First-principles data

Within r2SCAN on r2SCAN+rVV10 geometries, a surface Al atom (bonded to H and 3 N; level with the adsorbate-free surface's top heavy atom) beside intact adsorbed SiHCl3 on bare AlN(10-10) (coverage 1.08 per nm²) (remark: partly dissociated, with a bond stretched by over 18%; at best metastable, as a reacted form is lower) is found to have a ground-state Bader charge of Al of 2.38 e and a net Bader charge of the core-ionized aluminum atom, core-hole charge included of 2.57 e.
A surface Al atom (bonded to H and 6 Al; 0.3 Å above the adsorbate-free surface's top heavy atom) beside the adsorbed product of the step H2 → H* + H* (H2 dissociates at a bond to H) on clean Al(111) (coverage 0.91 per nm²) was studied in r2SCAN on r2SCAN+rVV10 geometries (remark: the product may have lower forms), where its ground-state Bader charge of Al equals 1.04 e and its net Bader charge of the core-ionized aluminum atom, core-hole charge included equals -0.22 e.
A surface Al atom (bonded to F and 4 O, and to Cl of the adsorbate; 1.9 Å below the adsorbate-free surface's top heavy atom) beside intact adsorbed SiHCl3 on amorphous Al2O3 with a surface fluorine density of 7.2 nm⁻² (coverage 0.90 per nm²) was studied in r2SCAN on r2SCAN+rVV10 geometries (remark: one small patch, and a learned potential made the glass; the surface is metastable, as it has a lower form; at best metastable, as a reacted form is lower), where its ground-state Bader charge of Al equals 2.52 e and its net Bader charge of the core-ionized aluminum atom, core-hole charge included equals 2.92 e.